Calculated properties

Formula, Symmetry, System, Method, Remark, Electron effective mass [m_0]
Cs2PbGeSb2, Cm, -, DFT-PBEsol, doubtful, 0.34
InGaSSe, P3m1, "sheet, 1 layer", HISS, -, 0.21
MgHg2S3, Cmc21, -, N12, -, 0.15
BaMgCdPAs, Cmc2₁, -, MS0, -, 0.41
B₄PAs₂Sb, R3m, -, DFT (LDA), -, 0.30
LaCuO₃, Pbcm, -, r2SCAN+D3(BJ), -, 2.31
Mg4BeZnS4Se2, Amm2, -, DFT (r2SCAN), -, 0.39
Li₈SrCaBi₄, P2/m, -, DFT-PBEsol, doubtful, 0.32